First-principles data

With r2SCAN+rVV10 + transition-state theory with a kT/h prefactor, we obtain for an interfacial Si dangling bond (O₂Si back-bonds) at the Si(110)/SiO₂ interface (1.4 Å into the amorphous SiO2 from interface 1, total charge 0, reaction: Si• + NH3 → Si-NH2 + H) (remark: one path at one site in one model; the released atom ends up bonded, not free; an end point may not be fully relaxed; more than one step, with one saddle converged; not checked against measurements) a log10(k_f/s⁻¹) with zero-point energy correction at 125 °C of 10.8 and a log10(k_f/s⁻¹) with zero-point energy correction at 400 °C of 11.9. Calculations on gaseous ZrCl4(SMe2) (name: tetrachloro(dimethyl sulfide)zirconium) with ωB97M-V//ωB97X-D3(BJ) yield a Zr 4d AO contribution to the excess-electron MO (optimized anion) of 73 %, a Cl 3p AO contribution to the excess-electron MO (optimized anion) of 15 %, a weight of the relaxed anion's excess-electron orbital outside the span of the occupied free-atom shells of 11 % and an RMS orbital radius of the additional electron in the relaxed negative ion of 1.7 Å. Calculations on the gas-phase dissociative electron attachment e⁻ + ZrCl3(OtBu) → ZrCl2(OtBu) + Cl⁻ with ωB97M-V//ωB97X-D3(BJ) (remark: not checked against measurements) yield a thermochemical threshold at 0 K of 1.42 eV. Calculations on Li on Zr's site in monoclinic ZrO2 (space group P21/c) (in its lowest form at each charge) with hybrid DFT (HSE06) (remark: not checked against measurements) yield a relaxation volume at charge -1, Fermi level at the top of the valence band of 0.2 Å^3, a relaxation volume in charge state -1 with the Fermi level at the conduction band minimum of 0.7 Å^3, a sensitivity of the defect formation energy to biaxial tensile strain in the (001) plane, charge state -1, electron chemical potential at the VBM of -26 meV/% and a strain sensitivity of the charged-state formation energy at the VBM, q = -1, uniaxial tensile stress along [100], signed per unit tensile strain of -79 meV/%. With a mean-field microkinetic model on RPBE//rev-vdW-DF2 (worse than guessing on published processes), we obtain for thermal ALD of CoAl on Al/Co-terminated CoAl(110) from Co(acac)3, then AlH3(N(CH3)3) (doses: 10 Pa for 2 s then 100 Pa for 10 s, with 5 s purges, acac: acetylacetonate) (remark: this model missed its lab check; the model has no sink for the precursor's carbon, so any that stays limits growth; the cycles deposit an excess of the co-reactant's metal; the co-reactant alone keeps depositing its own metal) a net areal density of Al atoms added per cycle at 400 °C of 1.1e+07 atoms/nm² and a net areal density of Co atoms added per cycle at 400 °C of 0.00 atoms/nm². With RPBE//rev-vdW-DF2, we obtain for HCOOH on Mo(110) with 8.9 preadsorbed Cl atoms per nm² (surface cell area 1.12 nm²) (remark: the same calculation in rev-vdW-DF2 missed its lab check on clean surfaces; it binds differently on the clean surface) a change in adsorption energy relative to the clean surface (positive = weaker binding) of 0.76 eV. Calculations on an ordered monolayer of the alcohol C8H18O (R-OH → RO* + H*, R = octyl, H* on a surface anion) on bare monoclinic HfO₂(1̄11) substrate with r2SCAN+rVV10 on rev-vdW-DF2 geometries (remark: this kind of calculation missed its lab check; at one density or more, protons moved, so the layer isn't quite the equation's product) yield an optimal packing density in terms of energy per molecule, comparing 2.29 and 4.58 of 2.29 molecules/nm². Calculations on an O atom (neighbours Ga at 1.81 Å (which has 4 O), Zn at 2.04 Å (4 O), In at 2.13 Å (5 O)) in amorphous In-Ga-Zn oxide (In:Ga:Zn = 1:1:2) (defect-free, quenched sample 2, 1 eV broadening, energy scale calibrated to ZnO's measured peak) with r2SCAN with a full core hole (remark: not checked against measurements; a learned potential made the glass) yield an absolute height of the 1st of 3 peaks in the oxygen K-edge absorption spectrum of 0.83 Mb, an O K-edge absorption cross section at the 2nd of 3 peaks of 0.91 Mb and an absolute height of the 3rd of 3 oxygen K-edge absorption peaks of 0.40 Mb.